{"formula": "chromium nitride CrN", "sg": "P-6m2", "xc": "r²SCAN", "total magnetic moment per atom [Bohr magnetons per atom]": 0.00}
{"formula": "ordered K1.25Na0.75O", "sg": "I-42m", "xc": "HSE", "total magnetic moment per atom [Bohr magnetons per atom]": 0.00}
{"formula": "lutetium bismuth tungsten oxide LuBiWO6", "sg": "P-1", "xc": "HSE", "total magnetic moment per atom [Bohr magnetons per atom]": 0.00}
{"formula": "NaLaV2O6", "sg": "P4mm", "xc": "r2SCAN+U", "total magnetic moment per atom [Bohr magnetons per atom]": 0.00}